Calculated properties

Task: estimate the ωB97M-V/SMD//B3LYP-D4 with no outer waters result for aqueous [Cd(NO3)(OH)(H2O)4] (distorted octahedral, singlet, ligand bound by 1 O; ligand, in any protonation state: nitrate).
Answer: WBI(Cd–O_ligand) 0.07, WBI(Cd–OH) 0.25, WBI_min(Cd–OH2) 0.05 and max Wiberg BO for Cd–aqua bonds 0.11